{"compound": "(0001)-oriented Er₃Si₅ contact on (111)-oriented silicon, with selenium substituted for silicon at the interface", "system": "1.3×10¹⁴ per cm²", "method": "HSE06", "remark": "this method puts another site lower; a lone dopant may differ; an idealized interface; the same calculation in r2SCAN failed its lab check", "segregation energy from bulk Si [eV]": -1.86, "dopant energy at the interface relative to that in bulk Er₃Si₅ [eV]": 0.81, "E(impurity in Er₃Si₅) − E(impurity in Si) [eV]": -2.66}
{"compound": "film of a-Si₀.₆Hf₀.₄O₁.₄₅N₀.₃₆ on 1L WS₂", "method": "r²SCAN with hybrid band edges", "remark": "a learned potential made the glass; this method failed its lab check", "conduction band offset (barrier for electrons) [eV]": 1.906, "valence band offset (barrier for holes) [eV]": 2.307}
{"compound": "Ti₃Al(101̄0)/monoclinic Al₂O₃(100) junction", "method": "r²SCAN+rVV10", "remark": "this method failed a lab check: work of separation", "interface separation energy [J/m^2]": 1.42}
{"compound": "substitutional Ge on the Ga site at the TiN(111)/GaN(101̄0) interface", "system": "3.03×10¹⁴ per cm²", "method": "HSE06", "remark": "a nearly equal site gives another shift; a lone dopant may differ; an idealized interface; the same calculation in r2SCAN failed its lab check on Si and Ge", "barrier height for electrons (ΦB,n) [eV]": 0.63, "p-type Schottky barrier height [eV]": 2.57}
{"compound": "Zr(101̄1)/VFeSb(110) interface", "method": "r²SCAN+rVV10 with HSE06 band edges", "remark": "this method failed a lab check: a barrier's change between two metals on one substrate", "Ec − EF at the interface [eV]": 0.62, "EF − Ev at the interface [eV]": 0.82}
{"compound": "P42/mnm TaO2(100) on P4/nmm ThOTe(001)", "method": "r²SCAN+rVV10 with HSE06 band edges", "remark": "this method failed a lab check: a barrier's change between two metals on one substrate", "Ec − EF at the interface [eV]": -0.09, "EF − Ev at the interface [eV]": 0.63}
{"compound": "LaCuOSe(101)/hexagonal GaN(101̄0) interface", "method": "r²SCAN+rVV10 with HSE06 band edges", "ΔEv (film relative to the substrate) [eV]": 1.64, "ΔEc (film relative to the substrate) [eV]": 1.06}
{"compound": "Pmc21 ScAlN2(100) [wurtzite (11-20)] on P63/mmc MoTe2(0001)", "method": "r²SCAN+rVV10 with HSE06 band edges", "ΔEv (film relative to the substrate) [eV]": 0.08, "ΔEc (film relative to the substrate) [eV]": 3.08}
{"compound": "CoAs/4H-SiC(0001) contact", "method": "r²SCAN", "interface energy per unit area [J/m^2]": 1.39}
{"compound": "TiS₃(001)/CaSe(100) junction", "method": "r²SCAN+rVV10", "interface separation energy [J/m^2]": 0.34, "shortest nearest-neighbor distance across the interface [Å]": 3.25, "potential step due to the interface dipole [eV]": 0.24}
{"compound": "ZnSnSb₂(110)/tetragonal BaTiO₃(210) interface", "method": "r²SCAN+rVV10 with HSE06 band edges", "ΔEv (film relative to the substrate) [eV]": 3.17, "ΔEc (film relative to the substrate) [eV]": 0.25}
{"compound": "Ag₄SiO₄(111)/CaGeN₂(100) junction", "method": "r²SCAN+rVV10", "interface separation energy [J/m^2]": 2.41, "shortest nearest-neighbor distance across the interface [Å]": 1.87, "potential step due to the interface dipole [eV]": -0.70}
{"compound": "GaP(111)B/YOF(0001) interface", "method": "r²SCAN+rVV10 with HSE06 band edges", "ΔEv (film relative to the substrate) [eV]": 3.09, "ΔEc (film relative to the substrate) [eV]": -1.36}
{"compound": "RuAl(110) on AlF3(01−12) (rhombohedral trifluoride structure)", "method": "r²SCAN+rVV10 with HSE06 band edges", "Ec − EF at the interface [eV]": 2.01}
{"compound": "PtZn on Ge(110)", "method": "r²SCAN", "interface energy per unit area [J/m^2]": 0.60}
{"compound": "Zr₂Pd/AlN(0001) contact", "method": "r²SCAN with HSE06 band edges", "remark": "this method failed its lab check", "Ec − EF at the interface [eV]": 2.91, "EF − Ev at the interface [eV]": 2.70}